antipolar orthorhombic (Pbca) HfO2 with Ba on 3.12% of the cation sites and compensating vacancies on 1.56% of the O sites (clamped to the polar phase's (111) plane at -3% biaxial strain, in its own lowest orientation, one quasi-random Hf31BaO63 cell) was studied in HSE06 on r2SCAN+rVV10 geometries (remark: not checked against measurements), where its calculated energy band gap (counting any defect levels) equals 5.76 eV.